Q: What does one-shot HSE06 on r2SCAN+rVV10 orbitals and geometries give for a polar o-phase (Pca21) Hf0.5Zr0.5O2 (111) film with 3 layers of metal ions and vacuum on both sides (P ∥ c, alternating Hf/Zr planes, 4 H2O(ads) per face and 1 H⁺ moved (P+ face → P− face) per 45 Å²) (remark: not checked against measurements)?
A: The energy above the monoclinic bulk (space group P21/c), with H2O referenced to the free molecule at 0 K is -28.1 meV per cation.

Q: What does PBEsol on r2SCAN+rVV10 geometries give for an unsupported (010) thin film of polar orthorhombic HfO2 (space group Pmn21) with a thickness of 6 metal-atom layers (hkl in the 3.4 × 5.1 × 3.8 Å cell setting, 1 H2O/26 Å² adsorbed on each face) (remark: not checked against measurements)?
A: The energy above the monoclinic bulk (space group P21/c), with H2O referenced to the free molecule at 0 K is 210.0 meV per cation and the polymorph energy of the bulk from which the slab was cut, measured from the monoclinic (P21/c) bulk is 115.1 meV per cation.